Task: estimate the ωB97X-D3(BJ) result for the product-side complex on the gas-phase ligand-exchange pathway from TiI4 + Al(C2H5)3 to Ti(C2H5)I3 + Al(C2H5)2I (singlet).
Answer: aluminum–iodine distance for the bond that the reaction forms 2.62 Å and MBO of the Al–I bond that forms in the reaction 0.63

Task: estimate the r²SCAN+rVV10 result for HfO2:(La,Ta) in the polar Pca2₁ phase, on 12.5% and 12.5% of cation sites respectively (stress-free, one quasi-random Hf24La4Ta4O64 cell, single domain, axis 1 the long one and 3 along the polarization as counted from fluorite) (remark: not checked against measurements; the polar phase is strongly distorted).
Answer: piezoelectric tensor component e33 -2.71 C m⁻², piezoelectric tensor component e31 -2.47 C m⁻², piezoelectric tensor component e32 -1.77 C m⁻², piezoelectric tensor component e15 -0.43 C m⁻² and piezoelectric tensor component e24 0.70 C m⁻²

Q: What does r²SCAN give for an O vacancy near the interface of amorphous SiO2 on amorphous InGaZnO4 (4.1 Å into the amorphous SiO2 from interface 1, at a site bonded to 2 Si) (remark: one site in one model; shallow levels aren't counted)?
A: The equilibrium charge state over the entire bandgap of amorphous InGaZnO4 is 2 e.

Q: What does LAK with a full core hole on r²SCAN geometries give for an O atom (neighbours Ga at 1.79 Å (which has 4 O), Zn at 1.90 Å (5 O), Zn at 2.05 Å (5 O)) in InGaZnO4 in the amorphous state (defect-free, quenched sample 3, 1 eV broadening, energy scale calibrated to ZnO's measured peak) (remark: such values missed their lab check; a learned potential made the glass)?
A: The X-ray absorption onset E_onset at the O K edge (0.25 Mb criterion) is 531.74 eV, the intensity-weighted mean energy of the O K-edge absorption (528–548 eV) is 538.78 eV, the energy of the 1st of 4 peaks in the oxygen K-edge X-ray absorption spectrum is 534.0 eV, the energy position of oxygen K-edge XANES peak 2 of 4 is 538.9 eV, the O K-edge XANES peak position (peak 3 of 4) is 542.9 eV and the position of the 4th of 4 absorption peaks at the O K edge is 544.9 eV.

Task: estimate the CCSD(T)//ωB97X-D3(BJ) result for the gas-phase dissociative ionization e⁻ + AlMe → Al + CH3⁺ + 2 e⁻ (remark: not checked against measurements).
Answer: thermochemical threshold at 0 K 12.85 eV

Task: estimate the r²SCAN+rVV10 result for the reaction Ti(Me2amd)2* + H(Me2amd)(g) → Ti(Me2amd)3* + H* (on O) (Me2amd = N,N'-dimethylacetamidinate) at a top Ti atom (originally bonded to 5 O) on bare anatase TiO2(101) (1.55 nm² cell) (remark: not checked against measurements; a state may be metastable).
Answer: ΔE of ligand uptake -0.19 eV

Task: estimate the r²SCAN + Boltzmann transport with electron-phonon scattering result for LiRh2Ge (space group Fm-3m) (remark: this method missed its lab check on Hall coefficients for a constant mean free path).
Answer: weak-field ordinary Hall coefficient at 295 K 2.90 ×10⁻¹⁰ m³/C and 295 K carrier Hall mobility (phonon scattering only) 84 cm²/Vs

Task: estimate the r²SCAN ΔSCF on r²SCAN+rVV10 geometries result for a C atom (in C3H6O2; bonded to 2 H and 2 C) of reacted EtCOOH (turned into C4H9O2 (with CH3 from the slab, on Si)) on trimethylsilylated α-cristobalite SiO2(101) (2.4 OSiMe3/nm², 2.4 OH/nm²) (coverage 0.61 per nm²) (remark: its lab check passed, but had no case like this; one of several forms of this termination; other products may be lower).
Answer: binding energy Eb of the carbon 1s level with respect to the vacuum level of the surface without adsorbates (calibrated to one measured line) 289.43 eV

Q: What does HSE give for F at an interstitial site (F_i) in hafnium(IV) oxide (space group Pca2_1) (remark: a lower state may be missing; the host's gap may be too narrow; this method missed its lab check)?
A: The ε(-/+) − Ev is 1.73 eV and the Ec − ε(-/+) is 4.35 eV.

Q: What does RPBE//rev-vdW-DF2 give for the reaction NH* → H* + N* on Ru/Si-terminated CsCl-type RuSi(110) (remark: not checked against measurements)?
A: The ΔEr (each adsorbed species calculated separately) is 0.66 eV.

Q: What does rev-vdW-DF2 on r²SCAN+rVV10 geometries give for the reaction Si-O + H2 → Si-H + H-O of one molecule with one Si-O bond in amorphous Si36F8O68 representing fluorosilicate glass (SiOF) with 7 at.% F (at one 1.62 Å bond picked as typical, with the attacked Si bonded to 4 O, and the leaving O to 2 Si at an angle of 128° to the bond) (remark: not checked against measurements; the glass is a bond-switching model)?
A: The ΔE(free molecule + empty glass → pre-reaction complex) is -0.14 eV.

Q: What does r²SCAN-D4//ωB97X-D3(BJ) give for the process AlCl2(NH2)(g) + e⁻ → AlCl(NH2)(g) + Cl⁺(g) + 2e⁻ (remark: not checked against measurements)?
A: The thermochemical threshold at 0 K is 18.03 eV.

Task: estimate the PBE0-D3(BJ)/SMD//B3LYP-D4 result for aqueous-phase Si–Si bond scission in the SiH(SiH3)(OH)-SiH3 cluster model of Si through acid hydrolysis by H3O⁺ (3 further explicit waters, etchant at 1 mol/L, associative path) (remark: this method missed its lab check; probably too high, as the hydronium must stay beside the bond).
Answer: Gibbs free energy of the reactant complex relative to the separated reactants at 25 °C 22.1 kJ/mol, Gibbs free energy of the first transition state (Si-O bond formation and H transfer) relative to the separated reactants at 25 °C 60.1 kJ/mol, ΔG(TS2) vs. separated reactants (Si–Si cleavage, 2 H transfers, 25 °C) 150.6 kJ/mol and ΔG(separated reactants → product complex) at 25 °C -41.1 kJ/mol

Task: estimate the r²SCAN ΔSCF on r²SCAN+rVV10 geometries result for a C atom (in C8H20N2Si; bonded to 3 H and C; C-C 1.53 Å; one of 3 alike) of reacted SiH2(NHtBu)2 (split into C8H21N2Si (on Ru) and H (on Ru)) on pristine Ru(0001) (coverage 0.63 per nm²) (remark: its lab check passed, but had no case like this; other products may be lower; a charge-transfer final state, so the main line may lie higher).
Answer: binding energy of the C 1s photoemission line (zero at the Fermi level, calibrated using one measured line) 284.69 eV

Q: What does r²SCAN give for a Ge-on-In substitution (GeIn) in ZB indium monophosphide (charge +1)?
A: The direction-independent on-site spring constant k of germanium is 11.1 eV/Å².

Q: What does LAK ΔSCF on r²SCAN geometries give for a Ga atom (neighbours O at 1.83, 1.83 and 1.86 Å; H at 1.63 Å; nearest metal Zn at 3.02 Å; 1.63 Å from the defect) at an O vacancy holding one H (charge +1; as H on metal; the missing O was bonded to 1 Ga and 2 Zn; nearest metals Ga at 1.8 Å, Zn at 1.9 Å, Zn at 2.3 Å, Zn at 2.6 Å and Ga at 3.3 Å) in amorphous indium gallium zinc oxide with an atomic ratio of In:Ga:Zn = 1:3:6 (remark: not checked against measurements; a learned potential made the glass; without the cell's charged background, about 0.2 eV higher per unit of positive charge)?
A: The gallium 2p core-level binding energy minus its mean value in the film without defects is 0.48 eV.

Q: What does r²SCAN + Boltzmann transport with a constant mean free path give for covellite CuS (space group P63/mmc) (r2SCAN structure) (remark: not checked against measurements)?
A: The transverse orbital magnetoresistance Δρ/ρ at Bλ = 100 T nm (averaged over three axes) is 0.78 %, the transverse orbital magnetoresistance Δρ/ρ at Bλ = 1000 T nm (averaged over three axes) is 28 %, the orbital magnetoresistance with field parallel to current (average of three axes, B times mean free path = 100 T nm) is 0.52 % and the orbital magnetoresistance with field parallel to current (average of three axes, B times mean free path = 1000 T nm) is 5.7 %.

Task: estimate the ωB97M-V/SMD//B3LYP-D4 with 12 explicit outer waters result for [Cu(C3H4N2)(H2O)4]²⁺(aq) ⇌ [Cu(C3H4N2)(OH)(H2O)3]⁺(aq) + H⁺(aq) (ligand, in any protonation state: imidazole) (remark: this method missed its lab check; the method's mean absolute error on like measurements is 1.6 log units).
Answer: acid ionization constant (pK_a) at 25 °C 6.2 and standard free energy of reaction (ΔG°_r, 25 °C) 35.1 kJ/mol

Task: estimate the ωB97M-V//ωB97X-D3(BJ) result for gaseous Ir(NH2) (name: amidoiridium) (remark: not a one-electron transition, so may not be a spectrum's first strong band).
Answer: energy of the optimised cation relative to the vertically ionised molecule 0.00 eV

Task: estimate the HSE06-D3(BJ) on r²SCAN+rVV10 geometries result for a bilayer of MoSSe (Se-Mo-S from the bottom) on MoSe2 sliding from AbA BaB to AbA CbC stacking (sites lettered from the bottom, anions in capitals, strained to a common lattice) (remark: not checked against measurements).
Answer: Δ(V_vac,top − V_vac,bottom) 5.8 mV and magnitude of ΔP_2D/2 on switching (out-of-plane dipole per unit area) 0.026 pC/m

Task: estimate the PBE0-D3(BJ)//ωB97X-D3(BJ) result for gaseous Cu(CNMe) (name: (methyl isocyanide)copper) (remark: not checked against measurements).
Answer: vertical ionisation energy (VIE) 5.53 eV, AIE 5.51 eV, adiabatic electron affinity (anion is a weakly bound complex of fragments) 0.81 eV and vertical detachment energy (VDE) of the anion as a loosely bound fragment complex 1.53 eV

Task: estimate the r²SCAN result for B_i at the NiAl(110)/Ru(0001) CSL interface (most stable site, one solute atom per 0.93 nm², matched at 8:15 surface cells, rotated by 30°, Ru strained by -0.2% and -2.2%) (remark: an idealized interface, with no sites tried inside the Ru).
Answer: shortest B-Ni distance from the solute 1.92 Å, shortest B-Ru distance from the solute 2.00 Å, shortest B-Al distance from the solute 2.28 Å, Bader charge of the B solute -0.59 e and boron solute atomic volume from Voronoi analysis 8.4 Å³

Task: estimate the LC-ωPBE-D3(BJ)/SMD//B3LYP-D4 with no outer waters result for the aqueous conversion of [Ta(O2)3(H2O)2]⁻ (distorted dodecahedral, singlet, ligand bound by 6 O) to [Ta(HO2)(O2)2(OH)(H2O)]⁻ (dodecahedral, singlet, ligand bound by 5 O and 1 OH, protonated at coordinated O) (balanced by liquid water; ligand, in any protonation state: peroxide) (remark: not checked against measurements).
Answer: ΔG°(25 °C) 0.3 kJ/mol

Q: What does ωB97M-V//ωB97X-D3(BJ) give for the process Ti(O)H2(g) + e⁻ → TiH2(g) + O⁺(g) + 2e⁻ (remark: not checked against measurements)?
A: The thermochemical threshold at 0 K is 20.51 eV.